Computed values

crystal  space group  case  method  polarization contrast ratio of the wire grid at a wavelength of 290 nm [dB]  WGP transmittance T at λ = 290 nm [%]
MgNi₄O₈  R3̄m  gap: HSE06, wavelength: 290, period: 150, width: 45, height: 225  Meep, on r2SCAN+U with the gap of HSE06  29.3  29
NaCuO₂  C2/m  gap: HSE06, wavelength: 290, period: 80, width: 24, height: 119  Meep, on r2SCAN+U with the gap of HSE06  20.8  69